We ran r2SCAN on orthorhombic Hf3AlO in Cmcm and found that its quadrupole coupling size (O) is 1.07 MHz and its highest NQR line (O) is 0.287 MHz.